Calculations on a Ga atom (neighbours O at 1.88, 1.90, 1.90 and 1.99 Å; nearest metal Ga at 2.76 Å; 2.0 Å from the defect) at an O vacancy (charge +1; the missing O was bonded to 3 Ga; nearest metals Ga at 1.7 Å, Ga at 2.0 Å, Ga at 2.8 Å, Ga at 3.1 Å and Ga at 3.4 Å) in Ga₂O₃ in the amorphous phase with r2SCAN (remark: not checked against measurements; a learned potential made the glass; it may ionize in a larger cell; this method's Ga and In couplings were 30 to 70% too small in two measured radicals; the isotropic part lacks core polarization; this form is never the stable one in HSE06) yield an isotropic ⁶⁹Ga hyperfine coupling of 1137 MHz, a principal ⁶⁹Ga hyperfine value (smallest in size) of 1107 MHz, a principal ⁶⁹Ga hyperfine value (middle in size) of 1111 MHz and a principal ⁶⁹Ga hyperfine value (largest in size) of 1194 MHz.
With r2SCAN, we obtain for a Ga atom (neighbours O at 1.83, 1.83, 1.84 and 1.85 Å; nearest metal In at 3.04 Å; 4.77 Å from the defect) at an O vacancy (charge +1; the missing O was bonded to 1 Ga and 2 Zn; nearest metals Ga at 1.6 Å, Zn at 1.9 Å, Ga at 3.0 Å, Zn at 3.2 Å and Ga at 3.7 Å) in low-density a-InGaZnO₄ (ρ = 5.53 g/cm³) (remark: not checked against measurements; a learned potential made the glass; this method's Ga and In couplings were 30 to 70% too small in two measured radicals; the isotropic part lacks core polarization; this form is never the stable one in HSE06) an isotropic ⁶⁹Ga hyperfine coupling of 24.3 MHz, a principal ⁶⁹Ga hyperfine value (smallest in size) of 22.7 MHz, a principal ⁶⁹Ga hyperfine value (middle in size) of 22.8 MHz and a principal ⁶⁹Ga hyperfine value (largest in size) of 27.5 MHz.
With LAK on r2SCAN geometries, we obtain for a Ga atom (neighbours O at 1.81, 1.86, 1.87 and 1.89 Å; nearest metal Ga at 2.89 Å; 4.01 Å from the defect) at an O vacancy (charge +1; the missing O was bonded to 3 Ga; nearest metals Ga at 1.2 Å, Ga at 1.8 Å, Ga at 3.3 Å, Ga at 3.6 Å and Ga at 3.6 Å) in amorphous In-Ga-O with In:Ga = 1:5 (remark: not checked against measurements; a learned potential made the glass; the isotropic part lacks core polarization; this form is never the stable one in HSE06) an isotropic ⁶⁹Ga hyperfine coupling of 382 MHz, a principal ⁶⁹Ga hyperfine value (smallest in size) of 369 MHz, a principal ⁶⁹Ga hyperfine value (middle in size) of 369 MHz and a principal ⁶⁹Ga hyperfine value (largest in size) of 406 MHz.
With HSE06 on r2SCAN geometries, we obtain for a Ga atom (neighbours O at 1.82, 1.84, 1.85 and 1.89 Å; nearest metal Ga at 3.10 Å; 4.08 Å from the defect) at interstitial H (charge 0; as H on metal; nearest metals Zn at 1.7 Å, Zn at 1.9 Å, Ga at 3.1 Å, Zn at 3.4 Å and Ga at 3.6 Å) in amorphous Ga-Zn-O with Ga:Zn = 1:1 (remark: a learned potential made the glass; the structure isn't a minimum in HSE06; this method's Ga and In couplings were 30 to 70% too small in two measured radicals; the isotropic part lacks core polarization; this form is never the stable one in HSE06) an isotropic ⁶⁹Ga hyperfine coupling of -13.8 MHz, a principal ⁶⁹Ga hyperfine value (smallest in size) of -12.3 MHz, a principal ⁶⁹Ga hyperfine value (middle in size) of -14.2 MHz and a principal ⁶⁹Ga hyperfine value (largest in size) of -14.8 MHz.